DFT results

HSE06 on r2SCAN geometries predicts that an O atom (bonded to 1 In, 1 Ga and 1 Zn; 3.84 Å from the defect) at interstitial H (charge -1; as a hydroxyl; nearest metals Ga at 2.4 Å, Ga at 2.5 Å, Ga at 2.7 Å, In at 2.8 Å and Ga at 2.9 Å) in amorphous InGaZnO$_{4}$ (remark: such values missed their lab check; a learned potential made the glass; it may ionize in a larger cell; metals trap two of the electrons, and in HSE06 such forms are almost never as stable as charge +1) has an electric quadrupole coupling constant C_Q of the O-17 nucleus of 4.35 MHz.